First-principles data

Calculations on WFe (space group Cmmm) (-3.6% biaxial strain in the (001) plane, other dimensions held) with WC yield a net spin moment of 0.00 Bohr magnetons per atom.
Calculations on Co3Cu3Ni4 (space group P3m1) ((0001) in-plane biaxial strain of -1%) with r2SCAN yield a net spin moment of 0.79 Bohr magnetons per atom.
With PBE+U, we obtain for Mg3Ni2O6 (space group R-3c) a net spin moment of 0.18 Bohr magnetons per atom.
Calculations on CoGeNi (space group P3m1) with WC yield a net spin moment of 0.14 Bohr magnetons per atom.
With PBE, we obtain for NdO (space group Fm-3m) a net spin moment of 1.82 Bohr magnetons per atom.
Experiment gives Co0.25Ni0.75 (alloy, Fm-3m) a saturation moment per atom of 0.89 μB. With r2SCAN, we obtain for CoNi3 (space group Cmmm) a net spin moment of 1.01 Bohr magnetons per atom.
Calculations on CsLuMn2O6 (space group P-6m2) with PBE yield a net spin moment of 0.59 Bohr magnetons per atom.
Calculations on MgFe3Hg3O8 (space group C2/m) with r2SCAN yield a net spin moment of 0.31 Bohr magnetons per atom.
With HSE06, we obtain for Sr2RuNbO6 (space group I4/m) (+1.5% biaxial strain in the (001) plane, other dimensions held) a net spin moment of 0.10 Bohr magnetons per atom.
With PBEsol, we obtain for Au2CdPr (space group Fm-3m) ((001) in-plane biaxial strain of +0.75%) (remark: not the ground state) a net spin moment of 0.58 Bohr magnetons per atom.
Calculations on Cu2CoSiO4 (space group Pmn21) with r2SCAN yield a net spin moment of 0.38 Bohr magnetons per atom.
Calculations on thiospinel Cr2MgS4 (at 5 gigapascals) with HSE06 yield a net spin moment of 0.86 Bohr magnetons per atom.